{"formula": "Pd5Te", "sg": "Cmmm, no. 65", "xc": "MACE-MPA-0 (machine-learned potential)", "E_f [eV atom⁻¹]": -0.19}